Formula & Space group & System & Theory & Remark & Highest optical phonon frequency at Γ [cm⁻¹] \\
\hline
Co-Ni-Ag compound CoNi3Ag2 & No. 156 & - & EAM (force field) & without LO-TO splitting & 291 \\
ordered MgSe0.8Te0.2 & No. 139 & - & GGA-PBEsol & without LO-TO splitting & 280 \\
Pd-Ni-Cu-Sn compound Pd4NiCuSn2 & No. 47 & - & MACE-MPA-0 (machine-learned potential) & without LO-TO splitting & 193 \\
calcium lead oxide CaPb2O5 & No. 15 & - & SevenNet-l3i5 (machine-learned potential) & without LO-TO splitting & 603 \\
scandium bismuth antimonide ScBi2Sb & No. 36 & - & GGA-PBEsol & without LO-TO splitting & 208 \\
Zr-Mn-Pd compound Zr4MnPd3 & No. 123 & - & GGA-PBEsol & without LO-TO splitting & 236 \\
B4P3As & P3m1 & +2.4% shear strain between [11-20] and [1-100] & GGA-PBEsol & without LO-TO splitting & 787 \\
SF6 & No. 229 & under 6 GPa pressure & r2SCAN+D3(BJ) & without LO-TO splitting & 888 \\
Cr-Fe-Al compound CrFeAl & No. 107 & - & SevenNet-l3i5 (machine-learned potential) & doubtful: it relaxed to a cell whose proportions differ from the given one's by over 8%; without LO-TO splitting & 393 \\
C10H6Ga2F4N4 & No. 12 & - & rVV10 & without LO-TO splitting & 3310 \\
C22H24S4 & No. 2 & - & rVV10 & doubtful: the cell isn't fully relaxed; without LO-TO splitting & 3128 \\
gold mercury aluminum selenide AuHg2AlSe4 & No. 121 & - & PET-OMat-S (machine-learned potential) & without LO-TO splitting & 318 \\
C2H6N10O2 & No. 2 & under 4 GPa pressure & HSE06+D3(BJ) & without LO-TO splitting & 3152 \\
Cr-Mn-Pt compound CrMn2Pt & No. 225 & - & PET-OMat-S (machine-learned potential) & without LO-TO splitting & 202 \\
LaSn & Pm-3m & - & HSEsol+SOC & without LO-TO splitting & 107 \\
Rh-Cu-Al-In compound Rh6Cu3AlIn2 & No. 12 & - & PET-OMat-S (machine-learned potential) & without LO-TO splitting & 338 \\
Ca-Ag-Pb compound CaAgPb2 & No. 129 & - & GGA-PBEsol & without LO-TO splitting & 171 \\
In4CSeS & No. 74 & - & PET-MAD-S 1.6 (machine-learned potential) & without LO-TO splitting & 513 \\
PbSiCl6 & No. 225 & - & PET-MAD-S 1.6 (machine-learned potential) & without LO-TO splitting & 357 \\
barium lutetium manganese oxide BaLuMn2O6 & No. 123 & - & MACE-MPA-0 (machine-learned potential) & without LO-TO splitting & 536 \\
cesium calcium copper sulfide Cs2CaCu2S4 & No. 12 & - & HSE06 & without LO-TO splitting & 283 \\
MgHgSeTe & No. 25 & - & r²SCAN & without LO-TO splitting & 273 \\
NbMoPtNi & Pmmm & - & MACE-MPA-0 (machine-learned potential) & without LO-TO splitting & 209 \\
BaP2HfO6 & R-3 & - & MACE-MPA-0+D3(BJ) (machine-learned potential) & doubtful: it relaxed to a cell whose proportions differ from the given one's by over 8%; without LO-TO splitting & 938 \\